- thorium telluride ThTe2 (space group #164): r²SCAN+U+rVV10 energy of formation -1.3 eV/atom
- Bi2(SO4)3 (space group #15): HSE06 calculated least direct gap 6.05 eV, calculated band gap with spin-orbit coupling 4.87 eV
- ZrGa3 intermetallic (space group #139): r²SCAN density 7.31 g/cm³, energy above competing phases 17 meV/atom, cohesive energy 4.06 eV/atom, states at Fermi level 0.26 per eV per atom
- BeAl2SbAsTe (space group #156): r²SCAN+rVV10 net moment 0.0 μB/atom